Simulation summary

Ti4InO2S in P-6m2 / PBEsol / phonon-limited resistivity at 300 K 75 μΩ cm
BaLaCu4 in P6/mmm, on the lattice of BaLaZn4 / r²SCAN / phonon-limited resistivity at 300 K 67 μΩ cm
rhombohedral CaScSe2 in #166 / r²SCAN / phonon-limited resistivity at 300 K 31 μΩ cm
cubic PdAg7 in #225 / PBEsol / phonon-limited resistivity at 300 K 2 μΩ cm
Zr2PdPt3Al2 in P3m1, on the lattice of Zr2PdNi3Al2 / r²SCAN / phonon-limited resistivity at 300 K 18 μΩ cm
rhombohedral Ba2CuSi in #160, on the lattice of Ba2PtSi / PBEsol / phonon-limited resistivity at 300 K 85 μΩ cm
TiAl2 in P63/mmc, on the lattice of ScAl2 / PBEsol (remark: doubtful) / phonon-limited resistivity at 300 K 61 μΩ cm
orthorhombic Ti2NbAl9 in #69 / PBEsol / phonon-limited resistivity at 300 K 16 μΩ cm
ZrZnCu in P-6m2 / r²SCAN (remark: doubtful) / phonon-limited resistivity at 300 K 48 μΩ cm
orthorhombic Mo2RuNi in #65 / PBEsol / phonon-limited resistivity at 300 K 12 μΩ cm
Zr3V3N4 in R32 / PBEsol / phonon-limited resistivity at 300 K 98 μΩ cm
TiRuIr6 in P4/mmm / r²SCAN / phonon-limited resistivity at 300 K 15 μΩ cm
Al2In in Pmmn / PBEsol / phonon-limited resistivity at 300 K 8 μΩ cm
rhombohedral Ba2ZnSi in #160, on the lattice of Ba2AuSi / r²SCAN (remark: doubtful) / phonon-limited resistivity at 300 K 115 μΩ cm
orthorhombic WTa3 in #65 / PBEsol / phonon-limited resistivity at 300 K 12 μΩ cm
trigonal PdTeSe in #156 / r²SCAN / phonon-limited resistivity at 300 K 26 μΩ cm
tetragonal BaPdRhGe2 in #119 / PBEsol / phonon-limited resistivity at 300 K 43 μΩ cm
Ta2VMo3 in P4/mmm, on the lattice of Ta2NbMo3 / r²SCAN / phonon-limited resistivity at 300 K 8 μΩ cm
tetragonal Zr4AlGa in #97 / r²SCAN / phonon-limited resistivity at 300 K 44 μΩ cm
tetragonal Au3Pt in #139 / r²SCAN / phonon-limited resistivity at 300 K 3 μΩ cm
hexagonal ScZrCu4Ga2 in #187 / r²SCAN / phonon-limited resistivity at 300 K 24 μΩ cm
tetragonal Ta2Zr2Ru in #139, on the lattice of Ta2Nb2Ru / PBEsol / phonon-limited resistivity at 300 K 25 μΩ cm
Nb4InC2S in P-6m2 / r²SCAN / phonon-limited resistivity at 300 K 27 μΩ cm
orthorhombic BaSrGaGe in #38 / r²SCAN (remark: doubtful) / phonon-limited resistivity at 300 K 107 μΩ cm